DFT results

Q: What does r2SCAN+rVV10 give for Tl3CO3F (space group P21)?
A: The density is 8.30 g/cm³, the energy above competing phases is -2 meV/atom and the cohesive energy is 4.43 eV/atom.

Task: estimate the r2SCAN+rVV10 result for AlInAg2Se4 (211) (space group I-4).
Answer: surface energy 0.6 J/m²

Task: estimate the r2SCAN+rVV10 result for RbBS2 (space group R-3c).
Answer: density 2.51 g/cm³, energy above competing phases -36 meV/atom and cohesive energy 4.32 eV/atom

Q: What does r2SCAN give for tetragonal dimanganese antimonide (space group P4/nmm) (remark: the magnetic order is undecided)?
A: The net magnetic moment is 0.3 μB per atom.
Experiment gives it a saturation moment per atom of 0.627 μB (0 K, absolute saturation).

Q: What does the study of adsorption in HSE06+D4 (starting from r2SCAN's structures) give for the (112) surface of Mo5GeB2 (space group I4/mcm)?
A: The adsorption energy of CO by HSE06+D4 is -2.94 eV.

Q: What does LDA give for Hg4CdSe5 (space group I-4m2)?
A: The mean surface energy of the equilibrium shape is 0.32 J/m², the share of the equilibrium shape on its main form of face is 41 %, the flatness of the equilibrium shape is 1.21, the elongation of the equilibrium shape is 1, the sphericity of the equilibrium shape is 0.92 and the formation energy of a 5 nm particle is -0.182 eV per atom.

Q: What does r2SCAN give for GaAuBa (space group P213)?
A: The volume is 28 Å³ per atom.

Q: What does HSE06 give for Zn3HgSe4 (space group Pmn21)?
A: The calculated least direct gap is 1.70 eV.